Calculated properties

AlSiP (P3m1), C on P's site, site 1c at 2/3 1/3 0.42, in the growth that favours it most by r2SCAN with HSE06 band edges → formation energy with Fermi level at valence band top (charge 0) 1.84 eV, formation energy with Fermi level at valence band top (charge -1) 1.90 eV
ZrCoSi (Pnma), (100) surface, ending in half a plane of Zr over Co by r²SCAN → outer atoms move out from slab middle (Zr) -0.25 Å
normal spinel magnesium orthotitanate, H(i) by r2SCAN with HSE06 band edges → zero phonon line (hole capture at charge -1) 3.81 eV, relaxation energy (hole capture at charge -1) 1.81 eV, emission peak if radiative (hole capture at charge -1) 2.00 eV, emission width at 300 K (hole capture at charge -1) 0.82 eV
MgHf2Zn3 (P4/mmm), (001) surface, ending in Mg over Zn by r²SCAN → work function 3.54 eV
FeB2 (iron diboride) (Pnma, no. 62), (100) facet, terminated by 2 B, with Fe beneath by r²SCAN → outer atoms move out from slab middle (B) -0.19 Å
changchengite (BiIrS), N(S), in the growth limit that most favours this defect by r2SCAN with HSE06 band edges → formation energy with Fermi level at valence band top (charge +1) 3.20 eV, formation energy with Fermi level at valence band top (charge 0) 3.77 eV, formation energy with Fermi level at valence band top (charge -1) 4.35 eV
Zn5TeSe4 (I-4m2, no. 119), F(Se), crystallographic site 4f, (x, y, z) = (0, 0.5, 0.05) by HSE06 → transition level above valence band (+1/-1) 1.75 eV, transition level below conduction band (+1/-1) 0.32 eV
cubic Laves phase TmAl2, (110) facet, terminated by half a layer of Al, with TmAl beneath by r²SCAN → surface energy 1.49 J/m2
rhombohedral germanium telluride, Cl(i) by r2SCAN+rVV10 with HSE06 band edges → unpaired electrons (charge +1) 0.00, unpaired electrons (charge 0) 1, unpaired electrons (charge -1) 0.00
ScAlN2 (Pmc21, no. 26), V(N), Wyckoff position 2a (0, 0.18, 0.56) by DD-RSH-CAM → transition level above valence band (+3/+2) 1.09 eV, transition level below conduction band (+3/+2) 3.61 eV, transition level above valence band (+2/+1) 1.67 eV, transition level below conduction band (+2/+1) 3.02 eV, transition level above valence band (+1/0) 3.25 eV, transition level below conduction band (+1/0) 1.45 eV
MoxSn1−xNi3 (x = 0.5) (Pmmn, no. 59), random alloy by r²SCAN → formation energy -0.07 eV/atom
P2S7 (P21/c, no. 14), F(S), 4e (0.45, 0.1, 0.62), under optimal growth conditions for forming this defect by r2SCAN+rVV10 with HSE06 band edges → formation energy with Fermi level at valence band top (charge +1) -0.16 eV, formation energy with Fermi level at valence band top (charge 0) 1.60 eV, formation energy with Fermi level at valence band top (charge -1) 3.12 eV
PdSnTe4 (P2/m, no. 10) by r2SCAN+rVV10 → volume 27.4 Å³/atom
sperrylite (platinum diarsenide), Sn(As) by DD-RSH-CAM → transition level above valence band (0/-1) 0.00 eV, transition level below conduction band (0/-1) 0.37 eV
zinc-blende CdTe (F-43m), Ag on Cd's site next to Na on Cd's site by r²SCAN → binding energy (positive if they attract) (Ag_Cd(-1) + Na_Cd(-1) → Ag_Cd–Na_Cd(-2)) -0.32 eV
SnVO4 (Cmmm) by r2SCAN+U → energy above hull 27 meV/atom, density 5.91 g/cm³, formation energy with spin-orbit coupling -2.185 eV/atom
Ba2MgB6O12 (R-3, no. 148), self-trapped hole by r²SCAN → trapping energy 0.90 eV, level above valence band 2.28 eV, distortion energy 1.38 eV, hopping barrier 0.42 eV
NiP (nickel monophosphide) (Cmc21, no. 36), (100) facet, NiP-terminated, with Ni beneath and, on the other side, Ni-terminated, with P beneath by r²SCAN → mean surface energy 0.94 J/m², mean tensile surface stress averaged over directions 0.3 N/m
AgCuZnSnS4 (I-42m, no. 121), random alloy by r²SCAN → formation energy -0.52 eV/atom
orthorhombic antiperovskite Ba3GeO, V(Ge)^0, germanium chemical potential at its upper limit by r2SCAN+rVV10 → formation energy 2.84 eV
Cu2CdSiS4 (Pmn21), Cu vacancy by HSE06 → transition level above valence band (0/-1) 0.13 eV, transition level below conduction band (0/-1) 2.20 eV
Sr3CaMnO6 (R-3c), (01-12) surface, ending in half a plane of SrCa over O, from the bulk band edges by r2SCAN+U → electron affinity -0.24 eV
Hf3Si2 (P4/mbm, no. 127), (110) facet, Hf-terminated, with 2 Hf beneath and, on the other side, Si-terminated, with Hf2Si2 beneath by r²SCAN → mean surface energy 2.41 J/m², mean tensile surface stress averaged over directions 2.2 N/m
Zr3O3N2 (Cmcm, no. 63), Al(Zr), 4c site at fractional coordinates (0, 0.19, 0.25), growth optimized for forming this defect by r2SCAN with HSE06 band edges (remark: further charges may be stable) → formation energy with Fermi level at valence band top (charge 0) 3.76 eV, formation energy with Fermi level at valence band top (charge -1) 4.42 eV
monoclinic silver(I,III) oxide, (10-1) facet, O-terminated, with 2 Ag beneath by r²SCAN → tensile surface stress averaged over directions 0.4 N/m
InGaZnO4 (IGZO) (P2/m, no. 10), nearest-neighbor Hf(In)–V(Ga) pair, chemically ordered alloy by HSE06 (remark: Hf_In–v_Ga(+3) can rearrange into a lower defect; the host may rearrange around Hf_In–v_Ga(+3); Hf_In–v_Ga(+2) can rearrange into a lower defect; the host may rearrange around Hf_In–v_Ga(+2); Hf_In–v_Ga can rearrange into a lower defect) → transition level above valence band (+3/+2) 0.48 eV, transition level below conduction band (+3/+2) 2.50 eV
spinel ZnSc2S4, Zn(S) by HSE06 → transition level above valence band (+2/+1) 1.50 eV, transition level below conduction band (+2/+1) 0.07 eV, transition level above valence band (+1/0) 1.55 eV, transition level below conduction band (+1/0) 0.02 eV
K2HgO2 (I4/mmm, no. 139), (101) facet, K-terminated, with O beneath, from the bulk band edges by HSE06 → ionization energy 4.13 eV
Ba8PdAu3 (R-3m) by r2SCAN+rVV10 → layer strain when freed 0.8 %, layer spacing in the crystal 7.33 Å, shortest contact between layers 4.65 Å
CaCr(PO4)2 (C2/m, no. 12), (100) facet, O-terminated, with O beneath, from the bulk band edges by r²SCAN → ionization energy 7.83 eV
NaNdS2 (R-3m), (10-11) surface, ending in half a plane of Na over S, from the bulk band edges by HSE06 (remark: 4f levels left out) → ionization energy 5.75 eV
rutile SnO2 (P42/mnm), Al on Sn's site by HSE06 → transition level above valence band (+1/0) 0.57 eV, transition level below conduction band (+1/0) 2.27 eV, transition level above valence band (0/-1) 0.71 eV, transition level below conduction band (0/-1) 2.14 eV